First-principles data

Q: What does r2SCAN+rVV10 with HSE06 band edges give for a TaMoN(001) contact to B4C(010) (remark: this method failed a lab check: a barrier's change between two metals on one substrate)?
A: The Schottky barrier height for electrons is 2.61 eV and the Schottky barrier height for holes is 1.18 eV.